We ran DFT-r2SCAN on the 30-degree Shockley partial in BP (space group F-43m) (Burgers vector 1/6⟨112⟩, line along ⟨110⟩, glide plane (111), core structure: glide set, with its core atoms paired along the line, dipole array with cores 15 Å apart) (remark: not checked against measurements) and found that its shortest B-P bond (at the P core) is 1.90 Å, its longest B-P bond (at the P core) is 2.08 Å and its P-P bond length (at the P core) is 2.35 Å.